Computed values

Q: What does VASP (PBEsol) give for WS2 containing 10^20.7 Nb atoms/cm³, grown at 1000 °C and anion richness 0.75 (0 = anion-poor, 1 = anion-rich) (remark: an upper limit)?
A: The decimal logarithm of the compensation charge density in cm⁻³ is 12.

Task: estimate the HSE (33% exact exchange) defect energies in mass action result for SnS containing 10^18.25 Na atoms/cm³, grown at 300 °C and anion richness 1 (0 = anion-poor, 1 = anion-rich) (remark: an upper limit).
Answer: decimal logarithm of the compensation charge density in cm⁻³ 12

Task: estimate the DFT code (r²SCAN) result for BAs, doped with 10^18.45 cm⁻³ Be, grown at 900 °C with anion share 1 (remark: an upper limit).
Answer: decimal logarithm of the compensation charge density in cm⁻³ 12

Task: estimate the VASP (PBEsol with hybrid band edges) result for WSe2 containing 10^19.9 Nb atoms/cm³, grown at 900 °C and anion richness 0.6 (0 = anion-poor, 1 = anion-rich) (remark: an upper limit).
Answer: decimal logarithm of the compensation charge density in cm⁻³ 12